Simulation summary

* 211 MAX phase V2AlC, (10-10) face, 7.5 Å film: r2SCAN meta-GGA N(E) within ~0.2 eV of E_F 0.802 states/eV per atom